First-principles data

An interstitial nitrogen atom ($\mathrm{N_{i}}$) in baddeleyite-type HfO$_2$ (charge -1, on the O site with 3 Hf at 2.04 to 2.14 Å, atom: N with 1 O at 1.51 Å and 3 Hf at 2.09 to 2.15 Å, part of the defect) was studied in r²SCAN, where its ground-state q$_{Bader}$(N) equals -0.90 e.
Within r²SCAN, a Zn atom (bonded to 4 O; 3.51 Å from the defect) at interstitial H (charge -1; as H on metal; nearest metals Zn at 1.7 Å, Zn at 1.7 Å, Zn at 2.5 Å, Zn at 2.7 Å and Zn at 2.8 Å) in amorphous InZnO_x (In/Zn = 1/3) (remark: not checked against measurements; a learned potential made the glass; usually not the lowest form at this charge; without the cell's charged background, about 0.2 eV higher per unit of positive charge; with the core hole its sign may differ) is found to have an initial-state Zn 1s core-level shift (CLS) from the mean Zn binding energy in the defect-free film of -0.83 eV and an initial-state chemical shift of the Zn 1s XPS binding energy from the same atom's defect-free value of -0.28 eV.
Sn-doped monoclinic Hf$_{0.5}$Zr$_{0.5}$O$_2$ (P21/c) with 12.5% of cation sites substituted (stress-free, Hf$_{14}$Zr$_{14}$Sn$_4$O$_{64}$ SQS supercell, one configuration) was studied in r2SCAN+rVV10, where its effective coordination of Sn atoms equals 6.5, its average bond length l$_{av}$ of Sn equals 2.113 Å, its effective coordination of Hf atoms equals 6.7, its average bond length l$_{av}$ of Hf equals 2.127 Å, its effective coordination of Zr atoms equals 6.7 and its average bond length l$_{av}$ of Zr equals 2.138 Å.
Within PBEsol on r2SCAN+rVV10 geometries, F-doped 180° (010) domain wall (F on the O site) in the polar orthorhombic Pca2_1 phase of HfO$_2$ (unflipped tetragonal distortion, zero polar-layer shift across the wall, q = +1, defect at x = 0.25, y = 0.25, z = 0.25 of the nonpolar parent cell, 4-fold O site, areal density 1/(53 Å²) on the wall) (remark: not checked against measurements; uncorrected for its images' field, which can attract the wall) is found to have a binding energy between defect and domain wall, E$_b$ > 0 for attraction of 0.504 eV and an absolute domain-to-domain energy difference of the defect of 0.001 eV.
A C atom (bonded to 2 O and C, and to Ru of the surface) of intact adsorbed acetic acid on bare RuAl(110) surface (surface concentration Γ = 1.00 nm⁻²) was studied in RPBE ΔSCF on r2SCAN+rVV10 geometries (remark: its lab check passed, but had no case like this), where its binding energy E$_b$ of the carbon 1s level with respect to the Fermi energy after calibration to one experimental line equals 286.81 eV.
MoO2Cl2 adsorbed on a full inhibitor layer of butyl(dimethylamino)dimethylsilane (bound by SiMe2(nBu)(NMe2) + H* → SiC6H15* + C2H7N; 2.1 per nm²) on OH-terminated amorphous SiO$_2$ (4.1 OH nm⁻²) (cell footprint 1.45 nm²) was studied in ωB97M-V//r2SCAN+rVV10 (remark: not checked against measurements; one patch of a glass that a learned potential made; the slab has a lower form), where its energy of molecular adsorption, with negative values meaning bound equals -0.57 eV.
Within ωB97M-V/C-PCM//B3LYP-D4, the aqueous cleavage of the Si-N bond of Si(NH2)3-NH2 (a cluster model of silicon nitride) by two HF (3 further explicit waters, etchant at 1 mol/L, its parts already together, associative path) (remark: this method missed its lab check; the change with temperature is unreliable; ωB97M-V's Si-N barriers are far below those from measured etch rates) is found to have a base-10 logarithm of the per-bond Eyring rate in s⁻¹ at 80 °C and a pre-associated etchant concentration of 1 mol L⁻¹ of 8.3.
Within r²SCAN, a free-standing 2.27 nm thick (110) film of WSi2 (space group I4/mmm) (10 atomic layers, 300 K, current along [1-10]) (remark: not checked against measurements) is found to have a ballistic Landauer conductance per width of 8.12 G₀/nm, a specific ballistic conductance G$_b$/A of 0.277 ×10¹⁵ S/m², a bulk-normalized ballistic conductance per area of 2.11 and a (σ/τ)/(σ/τ)_bulk at equal constant τ of 1.06.